{"compound": "LuGe₂", "space_group": "Cmcm", "system": "(010) surface", "method": "r²SCAN", "surface energy [J/m²]": 1.4}
{"compound": "CuAgAu₂", "space_group": "P4/mmm", "system": "(001) surface", "method": "r²SCAN", "surface energy [J/m²]": 1.1}
{"compound": "SrAg2GeS4", "space_group": "Ama2", "system": "(001) surface", "method": "r2SCAN+rVV10", "surface energy [J/m²]": 0.5}
{"compound": "LaIr₂Ge₂", "space_group": "I4/mmm", "system": "(104) surface", "method": "r²SCAN", "surface energy [J/m²]": 1.2}
{"compound": "La₅Nd₃O₁₂", "space_group": "I2₁2₁2₁", "system": "(011) surface", "method": "r²SCAN", "surface energy [J/m²]": 1.0}
{"compound": "Zr₆ZnSb₂", "space_group": "P6̄2m", "system": "(202̄1) surface", "method": "r²SCAN", "surface energy [J/m²]": 1.7}
{"compound": "Ca2MgSe2F2", "space_group": "R-3m", "system": "(01-18) surface", "method": "r²SCAN", "surface energy [J/m²]": 0.5}
{"compound": "NbPtAl", "space_group": "Imma", "system": "(112) surface", "method": "r²SCAN", "surface energy [J/m²]": 2.3}